{"formula": "Sn5STe4", "sg": "I4/mmm", "case": "+0.75% uniaxial strain along [001]", "xc": "DFT-PBE", "lattice constant a [Å]": 4.464, "lattice constant c [Å]": 31.73, "density [g/cm³]": 5.967, "mean distance to the nearest neighbour [Å]": 3.075, "shortest distance from Te to its first shell of neighbours [Å]": 3.155, "longest distance from Te to its first shell of neighbours [Å]": 3.394}